First-principles data

Q: What does transition-state theory on RPBE with r²SCAN+rVV10's prefactor give for a lone Mo adatom on two epitaxial Ir monolayers strained to the in-plane lattice of the underlying Ru(0001) (remark: not checked against measurements; the added element's arrangement is assumed)?
A: The adatom hop rate per path along the easy diffusion direction at 25 °C is 230 s⁻¹, the adatom hop rate per path along the easy diffusion direction at 100 °C is 26000 s⁻¹, the adatom hop rate per path along the easy diffusion direction at 250 °C is 5.7e+06 s⁻¹ and the adatom hop rate per path along the easy diffusion direction at 400 °C is 1.1e+08 s⁻¹.

Task: estimate the transition-state theory on r²SCAN+rVV10 result for a lone Cu adatom on two epitaxial Mo monolayers strained to the in-plane lattice of the underlying W(110) (remark: not checked against measurements; the added element's arrangement is assumed).
Answer: adatom hop rate per path along the easy diffusion direction at 25 °C 5e+07 s⁻¹, adatom hop rate per path along the easy diffusion direction at 100 °C 3.6e+08 s⁻¹, adatom hop rate per path along the easy diffusion direction at 250 °C 3.4e+09 s⁻¹ and adatom hop rate per path along the easy diffusion direction at 400 °C 1.2e+10 s⁻¹

Q: What does transition-state theory on RPBE with r²SCAN+rVV10's prefactor give for a single Mo adatom on Cu(100) with Si in a quarter of its top layer (remark: not checked against measurements; the adatom is metastable, as it's lower once it enters or rearranges the surface; functionals disagree on its spin; the added element's arrangement is assumed)?
A: The adatom hop rate per path along the easy diffusion direction at 25 °C is 0.00016 s⁻¹, the adatom hop rate per path along the easy diffusion direction at 100 °C is 0.32 s⁻¹, the adatom hop rate per path along the easy diffusion direction at 250 °C is 1800 s⁻¹ and the adatom hop rate per path along the easy diffusion direction at 400 °C is 220000 s⁻¹.

Task: estimate the transition-state theory on RPBE with PBEsol's prefactor result for a lone molybdenum adatom on Mo(100) (remark: the same calculation in r2SCAN+rVV10 missed its lab check on barriers; probably depends on the cell's size).
Answer: adatom hop rate per path along the easy diffusion direction at 25 °C 3.5e-18 s⁻¹, adatom hop rate per path along the easy diffusion direction at 100 °C 3.7e-12 s⁻¹, adatom hop rate per path along the easy diffusion direction at 250 °C 2.7e-05 s⁻¹ and adatom hop rate per path along the easy diffusion direction at 400 °C 0.17 s⁻¹